First-principles data

Calculations on the aqueous cleavage of the Si-H bond of Si(SiH3)3-H (a cluster model of silicon) by HF with H3O⁺ (3 further explicit waters, etchant at 1 mol/L, its parts already together, direct path with no adduct) with PBE0-D3(BJ)/SMD//B3LYP-D4 (remark: this method missed its lab check; the change with temperature is unreliable) yield a common logarithm of the transition-state theory (TST) rate per bond per second with 1 molar pre-associated etchant at 80 °C of -5.4.
Calculations on the reaction O-H* + SiMe3(NMe2) → O-SiMe3* + HNMe2 (SiMe3(NMe2) = (dimethylamino)trimethylsilane) on dehydrated amorphous SiO2 with 1.4 free OH groups per nm² and strained, exposed Si atoms (1.45 nm² periodic slab model) with HSE06-D3(BJ)//r2SCAN+rVV10 (remark: not checked against measurements; one patch of a glass that a learned potential made; the slab has a lower form) yield a final-state energy with products adsorbed, relative to reactants at infinite separation of -1.60 eV, an overall energy change of reaction from isolated reactants to isolated products of -1.11 eV and a desorption energy E_des of the gas-phase product of 0.49 eV.